Calculated properties

Compound & Symmetry & System & Functional & Density of states N(E) averaged over approximately EF ± 0.4 eV [states/eV per atom] \\
\hline
In3Fe2Hf3 & P31m & Sn substituting for In, 1 out of 9 & GGA-PBEsol & 0.762 \\